1. triclinic Ca2V2O6F (P1): PBE+U largest spin moment on one atom 0.990 μB
2. rhombohedral ordered Sn0.5Ge0.5Se (R-3m): DFT (PBEsol) formation energy -0.33 eV/atom
3. tetragonal Ba2Pt2Pd2Sb3 (I-4m2): r2SCAN meta-GGA volume 25.6 Å³/atom
4. hexagonal Mg12Zn2In3Ga (P-6): HSE06 hybrid DFT volume 21.3 Å³/atom
5. monoclinic Zn5S2SeTe2 (C2/m): r2SCAN meta-GGA volume 20.1 Å³/atom
6. Ca2LaYIn4Si4 (C2/m): r2SCAN meta-GGA calculated band gap 0.00 eV
7. InAlAsSb (P4/mmm), on the lattice of InGaAsSb: PET-MAD-S 1.6 (machine-learned potential) shear modulus (Hill average) 27.66 GPa, Young's modulus (Hill average) 72.00 GPa, elastic constant C11 101.2 GPa, elastic constant C12 61.28 GPa, elastic constant C13 24.39 GPa, elastic constant C33 122.2 GPa
8. orthorhombic Ba2Ru4As3P (Amm2): SevenNet-l3i5 (machine-learned potential) shear modulus (Hill average) 30.03 GPa, Young's modulus (Hill average) 79.17 GPa, Poisson's ratio (Hill average) 0.318, longitudinal speed of sound in a polycrystal 3.954 km/s, transverse speed of sound in a polycrystal 2.043 km/s, elastic Debye temperature 244.6 K